First-principles data

| crystal | system | functional | remark | Arrhenius parameter E_a for the rate constant from the adsorbed state at 400 °C [eV] | base-10 logarithm of the unimolecular rate constant from the adsorbed state in s⁻¹ at 400 °C | common logarithm of the rate coefficient for the reverse process (per second) at 400 °C | log10(r_fwd / s⁻¹) per site at 400 °C, reverse reaction neglected |
|---|---|---|---|---|---|---|---|
| dried non-crystalline SiO2 featuring exposed, strained Si sites and free OH groups at an areal density of 1.4 nm⁻² | reaction MoO2Cl2 → MoO2Cl2* (in which the surface's O-Si bond parts) at a full inhibitor layer of aniline (bound by aniline → C6H6N* + H*; 1.4 per nm²), 1.45 nm² surface unit cell, gas-phase pressure of 10 Pa | transition-state theory on HSE06-D3(BJ)//r2SCAN+rVV10 | not checked against measurements; one patch of a glass that a learned potential made; the slab has a lower form; with estimated vibrations | 0.90 | 6.5 | 3.6 | -2.1 |